First-principles data

Crystal & Space group & Functional & V/N [Å3/atom] \\
\hline
monoclinic K$_{3}$Sr$_{2}$SbO$_{6}$ & C2/m & r2SCAN meta-GGA & 16.6 \\